Simulation summary

Calculations on Na2YInO4 [P2/m, no. 10] with vdW-DF2 yield a bulk elastic modulus of 82 GPa. With CHGNet 0.3.0 (machine-learned potential), we obtain for NiPtO3 [R-3, no. 148] a bulk elastic modulus of 145 GPa. Calculations on Mg4ZnCdS6 [C2/m, no. 12] with DFT (PBEsol) yield a bulk elastic modulus of 82 GPa. With PET-OMat-S (machine-learned potential), we obtain for TaTi2Ru [P4/mmm] a bulk elastic modulus of 170 GPa. Calculations on GdYMn2Fe2Si4 [C222, no. 21] with SevenNet-l3i5 (machine-learned potential) yield a bulk elastic modulus of 129 GPa. Calculations on TaNbWRu3 [Pm, no. 6] with PET-OMat-S (machine-learned potential) yield a bulk elastic modulus of 251 GPa. With DFT (PBEsol), we obtain for CoCuSn4 [P4/mmm] a bulk elastic modulus of 89 GPa. With DFT (PBEsol), we obtain for KGaH2 [Cmcm, no. 63] a bulk elastic modulus of 21 GPa. With SevenNet-0 (machine-learned potential), we obtain for Y6C2NO3 [C2/m, no. 12] a bulk elastic modulus of 139 GPa. Calculations on Na3TaSe3S [Cm, no. 8] with DFT (PBEsol) yield a bulk elastic modulus of 21 GPa. Calculations on ordered Ge0.7Si0.3 [R3m, no. 160] with DFT (PBEsol) yield a bulk elastic modulus of 76 GPa. With PET-MAD-S 1.6 (machine-learned potential), we obtain for CsInCl2 [R-3m] a bulk elastic modulus of 17 GPa. Calculations on CsZnTlCl4 [I4mm] with PET-MAD-S 1.6 (machine-learned potential) yield a bulk elastic modulus of 16 GPa. With PET-OMAD-S (machine-learned potential), we obtain for Nb3Ru [Pm-3n, no. 223] a bulk elastic modulus of 191 GPa. Calculations on BaAg2P2 [I4/mmm, no. 139] with PET-OMAD-S (machine-learned potential) yield a bulk elastic modulus of 71 GPa. With DFT (PBEsol), we obtain for Zn2SnSiAs4 [I-42m, no. 121] a bulk elastic modulus of 68 GPa.